formula	space group	system	method	remark	result
orthorhombic indium niobate	Cmmm	-1% (001) biaxial strain	DFT (LDA)	-	mean electron mass 0.67 m_e
CdSiO3	R32	-	DFT-PBE	doubtful	hole mass (harmonic mean over directions) 1.335 m_e